r²SCAN predicts that CaPbAg4Ge2S8 (P222) has a hole mass (harmonic mean over directions) of 0.413 m_e.